vdW-DF-cx gives HfSi2O6 (C222) a calculated smallest direct gap of 5.339 eV. mBJ gives Pb2STe (P4/nmm) a calculated band gap of 0.81 eV. GGA-PBE gives ZnNiSb2 (P-3m1) (using the AuNiSb2 cell parameters) a mean distance to the nearest neighbour of 2.687 Å and a mean distance from the Zn site to its 8 nearest neighbours of 2.866 Å. HSE predicts that YScAlN3 (P3m1) has a calculated band gap of 1.26 eV. AM05 predicts that B1 InN has a shear modulus (Hill average) of 102.1 GPa, a Young's modulus (Hill average) of 254.4 GPa, an elastic constant C11 of 276.6 GPa, an elastic constant C12 of 112.5 GPa, an elastic constant C44 of 118.1 GPa and a Poisson's ratio (Hill average) of 0.246. PET-OMat-S (machine-learned potential) gives Li2CdSiSe4 (I-4) a volume of 24.9 Å³ per atom. DFT-LDA predicts that CeFeRuP2 (I-4m2) has a calculated band gap of 0.00 eV. HSE03 predicts that Cu2InGaO4 (P-3m1) has a calculated smallest direct gap of 2.521 eV. DFT-LDA gives a sheet of PtSSe (remark: doubtful) a mean electron mass of 0.41 electron masses. GGA-PBE predicts that Ba2MgCl6 (P-3m1) has a volume of 29.7 Å³ per atom. GGA-PBEsol gives fluorite CdF2 (Fm-3m) a hole mass (harmonic mean over directions) of 2.740 m_e. SCC-DFTB (tight binding) predicts that 2H-Si (-0.75% equibiaxial strain in (0001)) has an energy relative to the unstrained cell of 1.624 meV/atom and a mean in-plane stress, positive in tension of -1.722 GPa. GGA-PBE predicts that Ca2TiRuO6 (Fm-3m) has a density of states at the Fermi level of 0.226 states/eV per atom, a spin polarisation near the Fermi level of -89.93 % and a largest spin moment on one atom of 1.050 μB. WC gives cubic BaZrO3 a calculated band gap of 3.23 eV. Measurements on it find a band gap of 5.33 eV (cubic perovskite). DFT-LDA gives WMoS2Te2 (P-6m2) an energy of formation of -0.58 eV per atom. DFT-LDA gives ZrCl3 (P63/mcm) ((10-10)-plane biaxial strain: -3.6%, cell clamped out of plane) a calculated band gap of 0.00 eV.